Simulation summary

With DFT (r2SCAN), we obtain for the Se_Sb defect in K4Cu2SbBi (Amm2) (1 out of 4) a lattice constant a of 6.319 Å, a lattice constant b of 10.55 Å, a lattice constant c of 7.905 Å, a mean distance from the doped site to its 2 nearest neighbours of 2.421 Å and a change in volume per atom of -1.073 %.